{"formula": "rhombohedral SbAsI6", "sg": "R3", "case": "two-dimensional crystal, 2-layer slab", "xc": "revPBE+D3(BJ)", "remark": "doubtful", "ionization potential [eV]": 5.86}
{"formula": "(001)-oriented beta-TaNO surface", "sg": "P21/c", "case": "7.7 Å slab", "xc": "DFT-PBEsol", "ionization potential [eV]": 6.96}